[DFT-PBEsol] IrCu4Ag [P3m1, trigonal], +1% uniaxial strain along [11-20] (remark: doubtful: the average over energy may be far from the value at the Fermi level itself, and can even change the other way): density of states N(E) averaged over approximately E_F ± 0.2 eV = 0.531 states/eV per atom
[DFT-PBEsol] Mg4In2AsPN8 [Pm, monoclinic]: effective mass of electrons = 0.24 m_e
[DFT-PBEsol] LaMg5Ga2 [Immm, orthorhombic]: mean atomic volume = 22.6 Å³/atom
[HSE06+D3] Hf2SnS4Se2 [P3m1]: mean atomic volume = 24.0 Å³/atom
[DFT (r2SCAN)] Cr4MoN3 [P6_3/mmc, hexagonal] (remark: not the ground state; doubtful): mean atomic volume = 10.5 Å³/atom
[DFT-PBEsol] V8O15 [P-1], +2.25% uniaxial strain along [010], other dimensions held (remark: doubtful: the smearing may have much effect on the result): magnetic moment per atom = 0.43 μB/atom
[SevenNet-0 (machine-learned potential)] K2SnH5F [I4mm]: incompressibility = 15 GPa
[r2SCAN+D3(BJ)] 1T''-VTe2, +2% biaxial strain in the (010) plane, other dimensions held: avg. NN distance r_NN = 2.629 Å, d_min(V–first shell) = 2.556 Å, longest center-to-vertex distance in the V coordination polyhedron = 2.820 Å
[optB88-vdW] C6H6O4 [P2_1, monoclinic]: effective mass of electrons = 2.51 m_e
[GW (G0W0 from r2SCAN)] Pb2SnCdTe4 [R3m, rhombohedral], R3m order with 20% unlike pairs: computed energy gap = 0.37 eV
[vdW-DF3-opt1] Ba3BiO [Pm-3m, cubic], +1% biaxial strain in the (111) plane: density of states N(E) averaged over approximately E_F ± 0.2 eV = 0.533 states/eV per atom, strain energy = 1.364 meV atom⁻¹, average in-plane stress (σ_xx + σ_yy)/2 (tensile > 0) = 0.752 GPa
[DFT (r2SCAN)] Hf2GaN [R-3m, rhombohedral], -1.5% uniaxial strain along [11-20]: mean atomic volume = 15.2 Å³/atom
[PET-OMAD-S (machine-learned potential)] Zr2TaNbGe2 [Immm, orthorhombic]: Voigt–Reuss–Hill shear modulus = 64.89 GPa, Hill Young's modulus E_H = 168.8 GPa, Poisson's ratio (Voigt–Reuss–Hill average) = 0.300, polycrystalline longitudinal sound velocity = 4.988 km s⁻¹, transverse elastic wave velocity in the polycrystal = 2.664 km s⁻¹, Θ_D (elastic) = 336.8 K
[GFN1-xTB (tight binding)] GaAl3P4 [Pmm2], +0.75% biaxial strain in the (100) plane: strain energy = 0.910 meV atom⁻¹, average in-plane stress (σ_xx + σ_yy)/2 (tensile > 0) = 0.943 GPa
[DFT (r2SCAN)] W2Ru7Co [P3m1, trigonal]: formation energy = 0.11 eV per atom
[PET-OMAD-S (machine-learned potential)] Ta5Rh [Cmmm, orthorhombic], +3% uniaxial strain along [100]: strain energy = 5.527 meV atom⁻¹, σ (uniaxial, tension positive) = 3.503 GPa
[DFT-PBEsol] NaAgIn2Se4 [Fmm2, orthorhombic]: density ρ = 4.911 g/cc, avg. NN distance r_NN = 2.632 Å
[MACE-MPA-0 (machine-learned potential)] SrIn5O8 [F-43m]: polycrystalline longitudinal sound velocity = 5.063 km s⁻¹, transverse elastic wave velocity in the polycrystal = 2.326 km s⁻¹, Θ_D (elastic) = 314.0 K
[DFT-PBEsol] In2Ga2N3As [P3m1, trigonal]: computed energy gap = 0.00 eV
[DFT (r2SCAN)] Y3ScO6 [R3], +0.8% uniaxial strain along [0001] (remark: doubtful): effective mass of electrons = 0.76 m_e
[HSE06+D3] Pt3NiS8 [R-3m, rhombohedral], +1.6% biaxial strain in the (10-10) plane: mean atomic volume = 19.7 Å³/atom
[SevenNet-l3i5 (machine-learned potential)] Ru2Rh3Ag3 [Pmm2, orthorhombic] (remark: without LO-TO splitting): highest-frequency Γ mode without LO–TO splitting = 213 cm^-1
[rev-vdW-DF2] ordered Mo0.25W0.75Te2 [Imm2, orthorhombic]: computed lowest direct bandgap = 0.947 eV
[DFT-PBEsol] HgZn3S2Se2 [R3m, rhombohedral], +2% biaxial strain in the (0001) plane, other dimensions held: strain energy = 7.236 meV atom⁻¹, average in-plane stress (σ_xx + σ_yy)/2 (tensile > 0) = 2.642 GPa
[hybrid DFT (HSE06)] Ba2MgB2O6 [R-3m]: computed lowest direct bandgap = 6.637 eV
[DFT (r2SCAN)] Na3ClBr2 [P-3m1, trigonal]: formation energy = -1.96 eV per atom
[DFT-PBEsol] α-Mg2C3, at 6 GPa: mean atomic volume = 11.8 Å³/atom
[hybrid DFT (HSE06)] TiNb6Ga [Amm2, orthorhombic] (remark: doubtful: it includes the strain energy of another functional's geometry): formation energy = -0.11 eV per atom
[DFT (r2SCAN)] Fe7Co [I4/mmm, tetragonal]: magnetic moment per atom = 2.53 μB/atom
[revPBE0] ZnMn2TiO6 [R3, rhombohedral], +1.5% biaxial strain in the (0001) plane: highest spin magnetic moment among all atomic sites = 4.352 μ_B
[DFT (LDA)] Ba2Cu2Cr2TeS5 [Pm]: magnetic moment per atom = 0.50 μB/atom
[DFT-PBEsol] AgMnO2 [P-1, triclinic]: incompressibility = 120 GPa